Calculated properties

Pt2Fe3 (P4/mmm), FM ordering
functional: r2SCAN
remark: doubtful: it includes the strain energy of another functional's geometry
formation energy per atom: -0.26 eV/atom

ScKSiO4 (P6_3)
functional: WC
remark: doubtful: it includes the strain energy of another functional's geometry
formation energy per atom: -2.96 eV/atom